DFT results

compound; space group; method; remark; result
Cu2BiGdO2Se2; #99; DFT-r2SCAN; -; "electron density of states mass 0.25 m_e; effective density of conduction states at 300 K 3.1e+18 per cm³; distance to the next conduction band of its spin 1.27 eV; hole mass 1.8 m_e; hole density of states mass 10 m_e; effective density of valence states at 300 K 7.9e+20 per cm³"
AuCu4Th; #216; DFT-r2SCAN; -; "mean Bader charge (Th) 1.77 e; mean Bader charge (Cu) -0.22 e; mean Bader charge (Au) -0.91 e"
Y3Co7Ni2; R-3m; DFT-r2SCAN; -; "log moment slope with log volume 1.13; hydrostatic bulk modulus 126 GPa"
Ca2AgAu; Pmc21; DFT-r2SCAN; -; "unscreened plasma energy of free electrons 4.17 eV; least unscreened plasma energy over polarisations 3.49 eV; lowest plasmon 8.39 eV; plasmonic quality −ε1/ε2 at 633 nm 0.81; sunlight absorbed by an opaque piece 32 %; daylight through a 10 nm film 42 %"
TiPa3Rb3S8; #166; r²SCAN+rVV10; -; "sizes of spin moments (with spin-orbit coupling, Pa) 0.96 μB; sizes of spin moments (with spin-orbit coupling, Ti) 1.25 μB"
Np2OCl8; Immm; r²SCAN+rVV10; -; "energy above hull 74 meV/atom; cohesive energy 4.10 eV/atom; density 3.70 g/cm³; formation energy with spin-orbit coupling -2.011 eV/atom"
Ga2AgPt9; #123; DFT-r2SCAN; -; "interband ε2 (3 eV) 13; interband ε2 (5 eV) 5.7"
TiZr5; #189; DFT-r2SCAN; metallic, and in good metals electrons carry most of the heat; "bulk over shear modulus 2.33; longitudinal sound speed 4.96 km/s; transverse sound speed 2.59 km/s; mean sound speed 2.90 km/s; Debye temperature 306 K; minimum lattice thermal conductivity 0.71 W/(m K)"
Ga4Au4Ba3; #71; DFT-r2SCAN; -; "mean Bader charge (Ba) 1.29 e; mean Bader charge (Au) -1.10 e; mean Bader charge (Ga) 0.13 e"
ZrPN3; #15; DFT-r2SCAN; -; distance to the next valence band 0.13 eV
C14 Fe2Hf; -; DFT-r2SCAN; -; "nearest neighbours (Fe–Fe) 2.48 Å; nearest neighbours (Hf–Fe) 2.90 Å"
Pt7Pd2Sr3; #166; DFT-r2SCAN; -; states at the Fermi level 0.53 per eV per atom
CuAmCl6; C2/m; r²SCAN+rVV10; -; electron effective mass 2.00 electron masses
Y4GeSe2S; P2/m; DFT-r2SCAN; -; "mean Bader basin volume (Y) 15.9 Å³; mean Bader basin volume (Ge) 33.3 Å³; mean Bader basin volume (Se) 32.3 Å³; mean Bader basin volume (S) 28.5 Å³"
CoCa2; #12; r²SCAN+rVV10; -; "mean Bader charge (Ca) 0.97 e; mean Bader charge (Co) -1.91 e"
gadolinium disilicate (Gd2Si2O7); #14; r²SCAN shifted to the HSE06 gap; -; "refractive index at 589 nm (along b) 1.80; refractive index at 589 nm (at 34° from a) 1.81; refractive index at 589 nm (at 52° from c) 1.82"
IrCo2Zr2; #71; DFT-r2SCAN; -; formation energy -0.39 eV per atom
Pt2Sr3Si4; #12; DFT-r2SCAN; -; "wavelength (dip in reflectance) 410 nm; reflectance (dip in reflectance) 33 %"
MgRb2At4; #139; r²SCAN+rVV10; -; distance to the next valence band 0.00 eV
Pt6Ge5; P21/m; DFT-r2SCAN; -; "electrons per atom (filled shells, Pt 5d) 9.0; band centre from the Fermi level (filled shells, Pt 5d) -3.95 eV; electrons per atom (filled shells, Ge 4s) 1.5; band centre from the Fermi level (filled shells, Ge 4s) -9.45 eV; electrons per atom (filled shells, Ge 4p) 2.7; band centre from the Fermi level (filled shells, Ge 4p) -4.55 eV"
Pb4SnS5; I4/mmm; r²SCAN+rVV10 shifted to the HSE06 gap; -; "theoretical onset above band gap 0.04 eV; onset of direct absorption at 10 per μm 1.69 eV; direct absorption at 589 nm 25 per μm; efficiency of an ideal solar cell 0.5 μm thick by direct absorption 8.5 %"
Sr4GaBi4; P42/nmc; r²SCAN+rVV10; -; "colour CIELAB (L*) 66; colour CIELAB (a*) 0.00; colour CIELAB (b*) -2; colour CIELAB (C*) 2"
Pt2RhMg3; #164; DFT-r2SCAN; -; "electrons per atom (filled shells, Rh 4d) 8.9; band centre from the Fermi level (filled shells, Rh 4d) -1.89 eV; electrons per atom (filled shells, Pt 5d) 9.4; band centre from the Fermi level (filled shells, Pt 5d) -3.26 eV"
Zn4AuRh; #71; DFT-r2SCAN; -; states at Fermi level with spin-orbit coupling 0.24 per eV per atom
BaNi(SeO4)2; R-3; r²SCAN+U shifted to the HSE06 gap; -; "onset of direct absorption at 1 per μm 5.85 eV; theoretical onset above band gap 0.71 eV; onset of direct absorption at 10 per μm 6.32 eV; direct absorption at 589 nm 0.00 per μm; efficiency of an ideal solar cell 0.5 μm thick by direct absorption 0.0 %"
Ta2Ni3Rh3; Pmmm; DFT-r2SCAN; -; "mean Bader basin volume (Ta) 12.3 Å³; mean Bader basin volume (Ni) 11.7 Å³; mean Bader basin volume (Rh) 15.5 Å³"
AlTeO3F; #14; r²SCAN with spin–orbit coupling; -; r2SCAN gap with the coupling 4.50 eV
Ti5Cr2O13; #2; r²SCAN+U; -; volume 10.3 Å³ per atom
VTiGeC; #186; DFT-r2SCAN; -; "magnetisation 0.11 T; spin polarisation at Fermi level -1 %"
TiNbCP; P-6m2; DFT-r2SCAN; -; resistivity times mean free path along worst axis 48.3 ×10⁻¹⁶ Ω m²
GaRuMg2; #194; DFT-r2SCAN; -; "elastic constant (C11) 168 GPa; elastic constant (C12) 97.2 GPa; elastic constant (C13) 56.1 GPa; elastic constant (C33) 108 GPa; elastic constant (C44) 43.4 GPa"
CuCaP; #109; DFT-r2SCAN; -; "interband ε2 (0.5 eV) 0.03; interband ε2 (0.75 eV) 0.24; interband ε2 (1 eV) 0.49; interband ε2 (1.25 eV) 0.78; interband ε2 (1.5 eV) 2.0; interband ε2 (2 eV) 18"